{"compound": "Se on Pd's site in free-standing monolayer PdSe2 (pentagonal)", "method": "r2SCAN+rVV10", "remark": "not checked against measurements", "formation energy when neutral (from solid Se and fcc Pd) [eV]": 1.34, "formation energy when neutral (Se-rich) [eV]": 0.83, "formation energy when neutral (Pd-rich) [eV]": 1.59}
{"compound": "Cl_Se in freestanding 1L WSe2 (2H phase, biaxial strain ε = +2%)", "method": "rev-vdW-DF2", "remark": "depends on the cell's size; a carrier spreads over the cell; a lower bound, as the guest's own compounds aren't counted; not checked against measurements", "formation energy when neutral (W-rich, with Cl from Cl2 gas) [eV]": 0.30, "formation energy when neutral (Se-rich, with Cl from Cl2 gas) [eV]": 1.02}
{"compound": "substitutional H on the S site in freestanding 2H-WS2 monolayer", "method": "r2SCAN+rVV10", "remark": "not checked against measurements", "formation energy when neutral (from H2 gas and α-S) [eV]": 2.92}
{"compound": "substitutional Ga on the S site in freestanding 2H-MoS2 monolayer", "method": "HSE06", "remark": "a lower bound, as the guest's own compounds aren't counted; not checked against measurements", "formation energy when neutral (Mo-rich, with Ga from solid Ga) [eV]": 1.77, "formation energy when neutral (S-rich, with Ga from solid Ga) [eV]": 3.23}
{"compound": "In vacancy (V_In) in an unsupported InSe monolayer", "method": "r2SCAN+rVV10", "remark": "not checked against measurements", "formation energy when neutral (from solid In) [eV]": 2.84, "formation energy when neutral (In-rich) [eV]": 2.84, "formation energy when neutral (Se-rich) [eV]": 1.64}
{"compound": "B-site Mg substitutional in a freestanding hexagonal BN sheet", "method": "r2SCAN+rVV10", "remark": "depends on the cell's size; not checked against measurements", "formation energy when neutral (from hcp Mg and α-B) [eV]": 5.71}
{"compound": "single Cl adatom on a freestanding 1T-SnSe2 monolayer", "method": "rev-vdW-DF2", "remark": "a carrier spreads over the cell; its spin or shape changed in this method; not checked against measurements", "formation energy when neutral (from Cl2 gas) [eV]": 0.04}
{"compound": "F_S point defect in suspended monolayer GaS", "method": "r2SCAN+rVV10", "remark": "a lower bound, as the guest's own compounds aren't counted; not checked against measurements", "formation energy when neutral (Ga-rich, with F from F2 gas) [eV]": -2.14, "formation energy when neutral (S-rich, with F from F2 gas) [eV]": -0.67}
{"compound": "substitutional Cu on the Te site in freestanding 2H-MoTe2 monolayer", "method": "HSE06", "remark": "a lower bound, as the guest's own compounds aren't counted; not checked against measurements", "formation energy when neutral (Mo-rich, with Cu from fcc Cu) [eV]": 2.20, "formation energy when neutral (Te-rich, with Cu from fcc Cu) [eV]": 2.70}
{"compound": "one Ti adatom on the S-terminated face of free-standing Janus WSSe monolayer (2H phase)", "method": "HSE06", "remark": "not checked against measurements", "formation energy when neutral (from hcp Ti) [eV]": 2.10}
{"compound": "substitutional Ag on the Pt site in freestanding 1T-PtS2 monolayer", "method": "HSE06", "remark": "a hybrid suits the metal reservoir poorly; a lower bound, as the guest's own compounds aren't counted; not checked against measurements", "formation energy when neutral (Pt-rich, with Ag from fcc Ag) [eV]": 3.52, "formation energy when neutral (S-rich, with Ag from fcc Ag) [eV]": 2.09}
{"compound": "Al_Ga point defect in suspended monolayer GaTe", "method": "r2SCAN+rVV10", "remark": "not checked against measurements", "formation energy when neutral (from fcc Al and solid Ga) [eV]": -0.11}
{"compound": "single C adatom on a freestanding 1T-HfS2 monolayer", "method": "r2SCAN+rVV10", "remark": "the same atoms are lower as another defect; not checked against measurements", "formation energy when neutral (from graphite) [eV]": 4.51}
{"compound": "free-standing 1T-PtSe2 monolayer with an Ni interstitial inside the layer", "method": "HSE06", "remark": "a hybrid suits the metal reservoir poorly; not checked against measurements", "formation energy when neutral (from fcc Ni) [eV]": 1.51}
{"compound": "substitutional Pd on the Se site in freestanding 2H-MoSe2 monolayer", "method": "rev-vdW-DF2", "remark": "a lower bound, as the guest's own compounds aren't counted; not checked against measurements", "formation energy when neutral (Mo-rich, with Pd from fcc Pd) [eV]": 1.52, "formation energy when neutral (Se-rich, with Pd from fcc Pd) [eV]": 2.44}
{"compound": "an adatom of Sb on free-standing monolayer antimonene (buckled honeycomb)", "method": "HSE06", "remark": "depends on the cell's size; not checked against measurements", "formation energy when neutral (from solid Sb) [eV]": 1.27, "formation energy when neutral (with Sb from the monolayer itself) [eV]": 1.21}
{"compound": "Ga adatom defect in free-standing monolayer GaSe", "method": "HSE06", "remark": "not checked against measurements", "formation energy when neutral (from solid Ga) [eV]": 2.06, "formation energy when neutral (Ga-rich) [eV]": 2.06, "formation energy when neutral (Se-rich) [eV]": 3.48}
{"compound": "vacancy of Se beside a vacancy of Se across the layer in free-standing monolayer GeSe (puckered)", "method": "r2SCAN+rVV10", "remark": "the same atoms are lower as another defect; not checked against measurements", "formation energy when neutral (from solid Se) [eV]": 3.35, "formation energy when neutral (Ge-rich) [eV]": 3.01, "formation energy when neutral (Se-rich) [eV]": 3.35}
{"compound": "N on S's site in free-standing monolayer GeS (puckered)", "method": "HSE06", "remark": "not checked against measurements", "formation energy when neutral (from N2 gas and α-S) [eV]": 2.19}
{"compound": "substitutional Cu on the Zr site in freestanding 1T-ZrS2 monolayer", "method": "HSE06", "remark": "a lower bound, as the guest's own compounds aren't counted; not checked against measurements", "formation energy when neutral (Zr-rich, with Cu from fcc Cu) [eV]": 6.71, "formation energy when neutral (S-rich, with Cu from fcc Cu) [eV]": 1.42}